low-density non-crystalline InGaZnO4 (mass density 5.53 g/cm³), O atom (bonded to 2 Ga and 1 Zn; 2.59 Å from the defect) at an O vacancy holding one H (charge +1; as H on metal; the missing O was bonded to 1 Ga and 2 Zn; nearest metals Ga at 1.7 Å, Zn at 1.8 Å, Zn at 2.4 Å, Zn at 3.3 Å and Zn at 3.4 Å)
functional: HSE06 on r2SCAN geometries
remark: such values missed their lab check; a learned potential made the glass
¹⁷O quadrupolar coupling constant C_Q: 5.02 MHz